Calculated properties

According to the study of adsorption in HSE06+D4 (starting from r2SCAN's structures), the (001) surface of Cu2Sb [P4/nmm] has an adsorption energy of H by HSE06+D4 of 0.53 eV, an adsorption energy of CO by HSE06+D4 of -0.67 eV and an adsorption energy of H less that of CO by HSE06+D4 of 1.19 eV.
At the the study of adsorption in HSE06+D4 (starting from r2SCAN's structures) level, Ga2TaSbO8 (010) [C2/c] shows an adsorption energy of H by HSE06+D4 of -0.68 eV.
At the the study of adsorption in HSE06+D4 (starting from r2SCAN's structures) level, Dy3Ni3Cu (021) [Cmcm] shows an adsorption energy of H by HSE06+D4 of -0.90 eV, an adsorption energy of CH3 by HSE06+D4 of -0.08 eV and an adsorption energy of H less that of CH3 by HSE06+D4 of -0.82 eV.
At the the study of adsorption in HSE06+D4 (starting from r2SCAN's structures) level, SrMg2N2 (01-11) [P-3m1] (remark: at this coverage) shows an adsorption energy of H by HSE06+D4 of -0.28 eV.
According to the study of adsorption in HSE06+D4 (starting from r2SCAN+rVV10's structures), the (10-12) surface of Pd6Ge2Te [P-62c] has an adsorption energy of H by HSE06+D4 of -0.41 eV.
At the the study of adsorption in HSE06+D4 (starting from r2SCAN+rVV10's structures) level, KPtVS4 (001) [P42/mnm] (slab: large) shows an adsorption energy of H by HSE06+D4 of 0.25 eV.
According to the study of adsorption in HSE06+D4 (starting from r2SCAN's structures), the (101) surface of Li2BaSrGa2N4 [P21] (slab: large) (remark: at this coverage) has an adsorption energy of H by HSE06+D4 of -0.99 eV.
At the the study of adsorption in HSE06+D4 (starting from r2SCAN's structures) level, Cu7Pd24InS14 (001) [Cm] shows an adsorption energy of H by HSE06+D4 of -0.40 eV.